Calculated properties

When a surface Ni atom (bonded to 6 Al and 3 Ni, and to C of the adsorbate; level with the adsorbate-free surface's top heavy atom; one of 2 alike) beside reacted CF2 (split into CF (on Al and Ni) and F (on Al)) on bare (110) face of NiAl (coverage 1.08 × 10¹⁴ cm⁻²) is calculated with RPBE ΔSCF on r2SCAN+rVV10 geometries (remark: its lab check passed, but had no case like this; other products may be lower), the core-level Ni 2p3/2 binding energy (from the Fermi level, calibrated to one measured line) is 852.82 eV and the core-level Ni 2p3/2 binding-energy shift (relative to the substrate's own line) is -0.05 eV.
We ran PBEsol ΔSCF on r2SCAN+rVV10 geometries on a surface Ni atom (bonded to 4 Si, and to Ge of the adsorbate; 0.1 Å above the adsorbate-free surface's top heavy atom) beside reacted GeCl4 (split into Cl3Ge (on Ni and Si) and Cl (on Si)) on pristine NiSi(010) in the Pnma setting with b as the smallest lattice parameter (coverage 0.89 × 10¹⁴ cm⁻²) (remark: its lab check passed, but had no case like this; the thin slab distorts; the surface is metastable, as it has a lower form; its calibration, in a metal, may not carry over; other products may be lower) and found that its core-level Ni 2p3/2 binding energy (from the Fermi level, calibrated to one measured line) is 853.33 eV.